## orthorhombic K₂Pt₃Te₄ [Fmmm]
r²SCAN results
formation energy: -0.68 eV/atom

## hexagonal AlOV₂ [P6₃/mmc]
r²SCAN results
formation energy: -1.17 eV/atom

## tetragonal GaIn₂P₂Sb [I4̄m2], 0.5 GPa
GGA-PBEsol results
remark: without LO-TO splitting
top zone-centre optical mode: 312 cm⁻¹

## tetragonal La₂PSb [P4/mmm]
GGA-PBEsol results
a: 4.406 Å
cell length c: 6.238 Å
calculated density: 5.905 g cm⁻³
mean NN distance: 3.115 Å

## tetragonal AuCdNi₂ [P4/mmm], uniaxial strain ε = +1% along [100]
r2SCAN+SOC results
DOS within ~0.2 eV of EF: 0.866 states/eV per atom
average band velocity magnitude at EF: 2.993 10⁵ m/s
E(ε) − E(0): 0.141 meV atom⁻¹
uniaxial stress (tension positive): 0.626 GPa

## tetragonal Al₂Ga₂InP₅ [I4̄m2]
PET-OMAD-S (machine-learned potential) results
atomic volume: 21.2 Å³ per atom

## monoclinic GeN₂OSi [Cm]
GGA-PBEsol results
formation energy: -1.14 eV/atom

## InAl2AsPSb [C2]
HSE results
calculated density: 4.273 g cm⁻³
mean NN distance: 2.487 Å
a: 5.900 Å
cell length b: 17.71 Å
cell length c: 5.898 Å
β (conventional cell): 90.46 deg